compound & system & method & remark & shortest bond length N-C [Å] & longest bond length N-C [Å] & bond length N-Al [Å] & height above the adsorbate-free surface's top heavy atom [Å] \\
\hline
(101)-oriented α-cristobalite SiO₂ with a single-silanol surface concentration of 4.9 × 10¹⁴ cm⁻² & N atom (in C12H31AlN3; bonded to 2 C and Al) of reacted Al(NEt2)3 (turned into C12H31AlN3 (with H from the slab, on O)), coverage 0.61 per nm² & r2SCAN+rVV10 & other products may be lower & 1.45 & 1.46 & 1.80 & 2.3 \\